Compound, Symmetry, Case, Functional, Remark, Result
TiAlN2 (titanium aluminum nitride), I41/amd, "added Nb atom, an ordered alloy, having taken the site of one Al, which it pushed off", r2SCAN meta-GGA, -, Bader charge of Nb 1.66 e; magnetic moment of Nb 0 μB; relaxation volume 25.4 Å³; shortest Nb-N distance 2.12 Å
interstitial Nb in amorphous Pd80Si20, -, "relaxed from the largest voids, mean over sites", r2SCAN meta-GGA, a learned potential made the glass, Bader charge of Nb (at the easiest hop's saddle) 1.53 e; Bader volume of Nb (at the easiest hop's saddle) 12.6 Å³; magnetic moment of Nb (at the easiest hop's saddle) 0 μB; distance from Nb to its nearest atom (at the easiest hop's saddle) 2.44 Å